DFT results

delta-Pd2Al3, +2% biaxial strain in the (11-20) plane; DFT-r2SCAN; cell length a 4.258 Å; length of lattice vector c 5.279 Å; mass density 5.996 g/cm^3; mean nearest-neighbor separation 2.562 Å; shortest bond length from Pd to its first coordination sphere 2.555 Å; first-shell Pd bond distance (max.) 2.992 Å [experiment: unstrained Pd2Al3 (P-3m1): density = 6.132 g/cm³ (X-ray); unstrained Pd2Al3 (hexagonal, P-3m1): a = 4.216, c = 5.166 Å (X-ray diffraction)]